Calculated properties

When Heusler TiRu2Sn (Fm-3m) is calculated with DFT (r2SCAN) (remark: without LO-TO splitting), the ω$_{max}$(Γ) is 231 1/cm.

We ran BEEF-vdW on the Al-Ru-Cu compound Al$_{2}$RuCu (Fm-3m, No. 225) (on the lattice of Ti2RuCu) (remark: without LO-TO splitting) and found that its ω$_{max}$(Γ) is 264 1/cm.

We ran GFN1-xTB (tight binding) on Ge$_{3}$Si$_{2}$C (P3m1, No. 156) (-1% biaxial strain in the (10-10) plane) (remark: without LO-TO splitting) and found that its ω$_{max}$(Γ) is 714 1/cm.

When LiRbK$_{2}$OI$_{2}$ (I4mm, No. 107) is calculated with DFT-PBEsol (remark: without LO-TO splitting), the ω$_{max}$(Γ) is 656 1/cm.

We ran PET-OMAD-S (machine-learned potential) on Rb$_{2}$ZrCl$_{2}$I$_{4}$ (C2/m, No. 12) (+0.5% biaxial strain in the (001) plane) (remark: without LO-TO splitting) and found that its ω$_{max}$(Γ) is 308 1/cm.

We ran DFT-PBEsol on AgPN2 (I-42d) (at 4 GPa) (remark: without LO-TO splitting) and found that its ω$_{max}$(Γ) is 1080 1/cm.

We ran rVV10 on HfSn$_{4}$S$_{10}$ (hafnium tin sulfide) (C2/m, No. 12) (remark: without LO-TO splitting) and found that its ω$_{max}$(Γ) is 314 1/cm.

We ran DFT (r2SCAN) on Ga$_{5}$AlP$_{2}$As$_{4}$ (R3, No. 146) (+3.6% uniaxial strain along [1-100]) (remark: without LO-TO splitting) and found that its ω$_{max}$(Γ) is 406 1/cm.

We ran hybrid DFT (HSE06) on CaHg (Cmcm) (remark: without LO-TO splitting) and found that its ω$_{max}$(Γ) is 160 1/cm.

We ran DFT-PBEsol on GaAl2PAs2 (I-4m2) (+2% uniaxial strain along [001]) (remark: without LO-TO splitting) and found that its ω$_{max}$(Γ) is 413 1/cm.

We ran DFT-PBEsol on Heusler ScCo$_{2}$Sn (remark: without LO-TO splitting) and found that its ω$_{max}$(Γ) is 266 1/cm.

We ran DFT-PBEsol on Cr3Ge (Pm-3m) (remark: without LO-TO splitting) and found that its ω$_{max}$(Γ) is 297 1/cm.

We ran HISS on Zr2AgAuZn2 (P-6m2) (at 2.5 GPa) (remark: without LO-TO splitting) and found that its ω$_{max}$(Γ) is 249 1/cm.

We ran PET-OMAD-S (machine-learned potential) on the Ni-In-Sn compound Ni$_{6}$In$_{5}$Sn (R32, No. 155) (remark: without LO-TO splitting) and found that its ω$_{max}$(Γ) is 232 1/cm.

When ordered Cd$_{0.2}$Zn$_{0.8}$S$_{0.4}$Te$_{0.6}$ (R3m, No. 160) (+1.6% biaxial strain in the (10-10) plane) is calculated with DFT-PBEsol (remark: without LO-TO splitting), the ω$_{max}$(Γ) is 310 1/cm.

We ran DFT-PBEsol on yttrium hafnate (C2/m, No. 12) (remark: without LO-TO splitting) and found that its ω$_{max}$(Γ) is 848 1/cm.